Simulation summary

We ran optB86b-vdW on Hf2N2AtBr in C2/c and found that its m$_{e}$* is 0.43 m₀.
When KSeO$_{2}$Cl in P2$_{1}$/m, #11 is calculated with PBEsol (remark: doubtful), the m$_{e}$* is 0.49 m₀.
We ran r2SCAN on AlB4N5 in I-4m2 and found that its m$_{e}$* is 0.49 m₀.
When Au2SiS3 in Cc is calculated with HISS+SOC (remark: doubtful), the m$_{e}$* is 0.76 m₀.
When ZnGa$_{4}$As$_{4}$S in R3m, #160 is calculated with r2SCAN, the m$_{e}$* is 0.07 m₀.
When Cs$_{2}$SiAsP in Ima2, #46 is calculated with r2SCAN, the m$_{e}$* is 0.57 m₀.
When Ac$_{4}$N$_{2}$O$_{3}$ in C2/m, #12 is calculated with AM05 (remark: doubtful), the m$_{e}$* is 0.95 m₀.
When Cs$_{2}$GeF$_{2}$Cl$_{4}$ in I4/mmm, #139 is calculated with PBEsol, the m$_{e}$* is 0.75 m₀.
We ran LDA on Cs2RbBr3 in P-3m1 and found that its m$_{e}$* is 0.33 m₀.
We ran r2SCAN on CdSnO$_{3}$ (cadmium tin oxide) in C2/m, #12 and found that its m$_{e}$* is 0.22 m₀.
When ZnSiSe$_{3}$ in R$\bar{3}$, #148 is calculated with PBEsol, the m$_{e}$* is 0.10 m₀.
We ran LDA on Cu$_{2}$ZnSiS$_{2}$Se$_{2}$ in Fmm2, #42 and found that its m$_{e}$* is 0.14 m₀.